Task: estimate the r²SCAN result for SrCo₂Al₉ [P6/mmm].
Answer: plasma energy 3.3 eV, root mean square Fermi speed 0.75 ×10⁶ m/s, coupling weighted logarithmic mean phonon energy 23 meV, coupling weighted root mean square phonon energy 29 meV, lambda times mean square phonon energy 110 meV² and phonon energy below which half of lambda lies 29 meV

Q: What does r²SCAN give for tetragonal lanthanum dicarbide [I4/mmm]?
A: The plasma energy is 5.7 eV, the root mean square Fermi speed is 0.81 ×10⁶ m/s, the coupling weighted logarithmic mean phonon energy is 21 meV, the coupling weighted root mean square phonon energy is 43 meV, the lambda times mean square phonon energy is 900 meV² and the phonon energy below which half of lambda lies is 14 meV.

Q: What does r²SCAN give for Nb2MoSn [P42/mmc]?
A: The plasma energy (a) is 2.3 eV and the plasma energy (c) is 2.4 eV.

Q: What does r²SCAN give for TaRh₂Zn [I4/mmm]?
A: The plasma energy is 5.0 eV, the root mean square Fermi speed is 0.70 ×10⁶ m/s, the coupling weighted logarithmic mean phonon energy is 14 meV, the coupling weighted root mean square phonon energy is 16 meV, the lambda times mean square phonon energy is 68 meV² and the phonon energy below which half of lambda lies is 15 meV.